Br adsorbed on clean Mo(110), coverage 3.6 nm⁻², cell area 0.84 nm²; r²SCAN+rVV10; ⟨q_Bader⟩ before modification, surface Mo sites taking up 1 added Br: -0.07 e; mean net atomic charge (Bader) after modification, surface Mo with 1 added Br neighbors: 0.10 e; ⟨d(Mo–Mo)⟩ of the intact back bonds before modification for surface Mo bonded to 1 of the added Br atoms: 2.695 angstrom; average length of the unbroken Mo–Mo back bonds after surface modification, for surface Mo atoms with 1 added Br attached: 2.709 angstrom
gas-phase dissociative ionization e⁻ + BMe2(O2CH) → BMe(O2CH) + CH3⁺ + 2 e⁻; B2GP-PLYP-D3(BJ)//ωB97X-D3(BJ) (remark: not checked against measurements); thermochemical threshold Eth(0 K): 13.14 eV
bare (111)-oriented rhodium surface, Sn atom (in C6H18N3Sn; bonded to 3 N, and to Rh of the surface) of reacted Sn(NMe2)4 (split into C6H18N3Sn (on Rh) and C2H6N (on Rh)), at a coverage of 1.01/nm²; PBEsol ΔSCF on r²SCAN+rVV10 geometries (remark: not checked against measurements; other products may be lower); core-level Sn 3d5/2 binding-energy shift (relative to Sn bonded to 4 N in gaseous Sn(NMe2)4, after adding the adsorbate-free surface's work function): -0.54 eV
OH-containing amorphous SiO2 (OH/Si molar ratio 1/6, cell composition Si36O75H6), reaction Si-O + H2 → Si-H + H-O of one molecule with one Si-O bond, 3-bond average, typical sites; r²SCAN+rVV10 (remark: barely checked against measurements; the glass is a bond-switching model; probably about 0.2 eV too low, to judge by coupled cluster on molecules); energy of the activated complex relative to the free gas and the bare glass: 2.64 eV; activation energy relative to the molecule's lowest-energy state next to the bond: 2.39 eV
3C-SiC (space group F-43m), interstitial C, 3C polytype, charge 0, spin 1, about D2d symmetry; PBEsol on HSE06 geometries (remark: not a gapped ground state in this method); combined contribution of all carbon atoms to the net spin magnetisation: 1.44 electrons; combined contribution of all silicon atoms to the net spin magnetisation: 0.56 electrons
reaction Ru(dmbd)(CO)3* + O* → Ru(CH3C(CH)C(CH2)CH3)(CO)3* + OH* on Ru(10-15), dmbd: 2,3-dimethylbutadiene; optB88-vdW//rev-vdW-DF2 (remark: this method puts whole depositions too far uphill); energy change of the surface reaction, each species adsorbed on its own: -1.09 eV
Ru interstitial in a-La2O3, charge state q = 0, lowest-energy site per supercell, averaged over supercells; r2SCAN (remark: a learned potential made the glass); electrons lost by Ru according to Bader charge analysis: 0.05 e; net magnetic moment (spin): 1.3 μB
OH-terminated amorphous InGaZnO4 (6.9 OH nm⁻²), reaction [C6H6N]* + HfCl4 → Cl* + [C6H6N]HfCl3 at a full inhibitor layer of aniline (bound by aniline + OH* → C6H6N* + H2O; 4.3 per nm²), less one molecule per cell,, 1.16 nm² periodic slab, gas held at 10 Pa; transition-state theory on HSE06-D3(BJ)//r²SCAN+rVV10 (remark: not checked against measurements; one patch of a glass that a learned potential made; the separated products may be too high; the slab has a lower form; with estimated vibrations); Arrhenius activation energy for desorption of the gaseous product at 250 °C: 1.18 eV; log10[k_des(product) (s⁻¹)] at 250 °C: 9.1
methyl-terminated amorphous SiO2 with residual OH (2.8 Si-CH3 and 1.4 OH per nm²), a model of SiOCH, RuO4 adsorbed on a full inhibitor layer of (dimethylamino)dimethyl(octyl)silane (bound by SiMe2(nOct)(NMe2) + H* → SiC10H23* + C2H7N; 0.7 per nm²), 1.45 nm² periodic slab, gas held at 10 Pa; transition-state theory on HSE06-D3(BJ)//r²SCAN+rVV10 (remark: not checked against measurements; one patch of a glass that a learned potential made; the slab may have a lower form; with estimated vibrations); log10(equilibrium coverage) of the molecularly adsorbed species at 250 °C, as a fraction of sites and with reactions neglected: -7.8
polar orthorhombic HfO2 (space group Pca2_1) with 6.25% of the cations replaced by In and 6.25% by Ta, zero pressure, single Hf28In2Ta2O64 SQS realization, uniform (no nucleation or domain walls) switching via Pbcm with through-plane O displacement past the cations; r2SCAN (remark: the same calculation in r2SCAN+rVV10 missed its lab check; real films switch at far lower fields); intrinsic coercive field from max. dE/dP along the path, forward switching: 18.3 MV/cm; intrinsic switching field from the maximum slope of the energy path, backward: 18.0 MV/cm
a-MoO3 with 4.1 OH/nm² (Mo native oxide model), reaction O-H* + MoO2(acac)2 → O-MoO2(acac)* + Hacac (MoO2(acac)2 = bis(acetylacetonato)dioxomolybdenum), 1.46 nm² periodic slab, gas held at 10 Pa; transition-state theory on HSE06-D3(BJ)//r²SCAN+rVV10 (remark: r2SCAN+rVV10 missed its lab check on sticking probabilities; from a constrained structure, not a true saddle; one patch of a glass that a learned potential made; with estimated vibrations); Arrhenius activation energy at 250 °C, relative to the adsorbed state: 1.55 eV; log10 of the first-order rate constant for reaction of the adsorbed species, in s⁻¹, at 250 °C: -3.8; log kb (base 10, backward reaction, s⁻¹) at 250 °C: 1.6; lg of the reactive collision probability at the surface at 250 °C: -7.6
gas-phase reaction CH3NC(CH3)NCH2 → CH3C(N)NCH2 + CH3; CCSD(T)//PBE0-D3(BJ) (remark: not checked against measurements); heat of reaction, ΔH, at 298 K: 312.6 kJ/mol
wurtzite CdS, P_S defect; DD-RSH-CAM (remark: a charge may not be stable; this method missed its lab check on levels); free-to-bound emission linewidth at 300 K (electron capture in charge state 0): 0.39 eV
Si2N2O (space group Cmc21), O on N's site next to interstitial H, charge 0, C1 symmetry, local vibrational mode: the highest of 2, mainly a stretch of Si-H; r2SCAN; harmonic vibrational frequency: 2362 1/cm; harmonic wavenumber with deuterium substituted for the hydrogen atom of the defect: 1697 1/cm; ω_harm (²⁸Si → ³⁰Si at one Si 1.46 Å from defect H): 2360 1/cm
reaction NH* → H* + N* on Si/Ti-terminated C54-TiSi2(131) (axes a < b < c); rev-vdW-DF2 (remark: not checked against measurements); energy change of the surface reaction, each species adsorbed on its own: 0.24 eV
a single Ru adatom on Cu(111) with Mn in a quarter of its top layer; r²SCAN+rVV10 (remark: not checked against measurements; functionals disagree on its spin; the added element's arrangement is assumed); minimum activation energy for surface diffusion by hopping: 0.347 eV; energy barrier for the exchange mechanism with a surface atom: 0.755 eV
reaction IrCp(CO)2(g) + 2 Al(CH3)3(g) → IrAl(s) + Al(CH3)2Cp(g) + C2H4(g) + 2 CO(g) + 2 CH4(g); ωB97M-V with measured sublimation enthalpies and rev-vdW-DF2's formation energy of the solid (remark: this method missed its lab check); ΔH_rxn(298 K): -1.52 eV
rhombohedral MoS2, Sn_Mo defect; HSE06; acceptor level (0/−1) above Ev: 0.23 eV; acceptor level (0/−1) below Ec: 1.10 eV; double acceptor level (−1/−2) above Ev: 0.77 eV; double acceptor level (−1/−2) below Ec: 0.56 eV
bare CoSi2(111), ending in a Si-Co-Si trilayer, reaction H2 → H* + H*, 1.10 nm² cell; rev-vdW-DF2//r²SCAN+rVV10 (remark: not checked against measurements); ΔEr for forming the adsorbed products from the non-interacting reactants: -0.55 eV
amorphous In-Ga mixed oxide with a molar In-to-Ga ratio of 2:1, O atom (bonded to 3 In and 1 Ga; 3.04 Å from the defect) at an O vacancy (charge +2; the missing O was bonded to 1 In and 2 Ga; nearest metals Ga at 2.1 Å, In at 2.4 Å, Ga at 2.6 Å, In at 3.3 Å and In at 3.3 Å); LAK on r²SCAN geometries (remark: such values missed their lab check; a learned potential made the glass; the sign means little, as η is near 1); ¹⁷O QCC (C_Q): -2.24 MHz
SiBr4* → SiBr3* + Br* on W(110); harmonic transition-state theory on rev-vdW-DF2 (remark: this method missed its lab check on barriers; it probably has a faster way to split; no saddle, as the path falls straight to the products; a reactant or product has no intact minimum; further bonds break past the saddle); base-10 logarithm of the per-site reverse rate constant in s⁻¹ at 300 °C and unit coverages: 9.0
amorphous multicomponent oxide with In, Ga and Zn cations in a mole ratio of 5:1:3, O atom (bonded to 1 Ga and 3 Zn; 3.28 Å from the defect) at an O vacancy (charge 0; the missing O was bonded to 1 Ga and 2 Zn; nearest metals Ga at 1.6 Å, Zn at 1.7 Å, Zn at 1.8 Å, In at 3.0 Å and Ga at 3.4 Å); HSE06 on r²SCAN geometries (remark: such values missed their lab check; a learned potential made the glass); ¹⁷O QCC (C_Q): -1.71 MHz
gas-phase dissociative electron attachment e⁻ + AlMe2(CF3) → AlMe(CF3) + CH3⁻; r²SCAN-D4//ωB97X-D3(BJ) (remark: not checked against measurements); thermochemical threshold Eth(0 K): 3.42 eV
the gas-phase oxidative addition Ir(EtCp) + NH3 → IrH(EtCp)(NH2); ωB97M-V//ωB97X-D3(BJ); triplet-path quantum tunneling correction factor (Eckart method, highest TS, T = 100 °C): 1; triplet-path quantum tunneling correction factor (Eckart method, highest TS, T = 200 °C): 1; triplet-path quantum tunneling correction factor (Eckart method, highest TS, T = 300 °C): 1; triplet-path quantum tunneling correction factor (Eckart method, highest TS, T = 400 °C): 1